monoclinic CsNpO<sub>4</sub> (cesium neptunium oxide) (P2<sub>1</sub>/c, no. 14) by DFT (r2SCAN) => zz component of the Cs electric-field-gradient tensor in its principal axis system -5.88 ×10²¹ V/m², asymmetry parameter of the electric field gradient at Cs 0.86, modulus of the cesium nuclear quadrupole coupling e²Qq/h 0.488 MHz, maximum cesium nuclear quadrupole resonance (NQR) frequency 0.096 MHz
tetragonal intermetallic TaMoFe (P4/nmm, no. 129) by DFT (r2SCAN) => zz component of the Ta electric-field-gradient tensor in its principal axis system 2.67 ×10²¹ V/m², asymmetry parameter of the electric field gradient at Ta 0.00, modulus of the tantalum nuclear quadrupole coupling e²Qq/h 205 MHz, maximum tantalum nuclear quadrupole resonance (NQR) frequency 43.9 MHz, zz component of the Mo electric-field-gradient tensor in its principal axis system 0.60 ×10²¹ V/m², asymmetry parameter of the electric field gradient at Mo 0.00
orthorhombic CsPbMoF<sub>6</sub> (cesium lead molybdenum fluoride) (Imma, no. 74) by r²SCAN+U => zz component of the Cs electric-field-gradient tensor in its principal axis system 3.67 ×10²¹ V/m², asymmetry parameter of the electric field gradient at Cs 0.99, modulus of the cesium nuclear quadrupole coupling e²Qq/h 0.304 MHz, maximum cesium nuclear quadrupole resonance (NQR) frequency 0.058 MHz, zz component of the Pb electric-field-gradient tensor in its principal axis system -20.9 ×10²¹ V/m², asymmetry parameter of the electric field gradient at Pb 0.79
triclinic C<sub>26</sub>H<sub>38</sub>Ge<sub>2</sub>N<sub>4</sub> (P-1, no. 2) by r²SCAN+rVV10 => zz component of the Ge electric-field-gradient tensor in its principal axis system -24.0 ×10²¹ V/m², asymmetry parameter of the electric field gradient at Ge 0.53, modulus of the germanium nuclear quadrupole coupling e²Qq/h 114 MHz, maximum germanium nuclear quadrupole resonance (NQR) frequency 18.5 MHz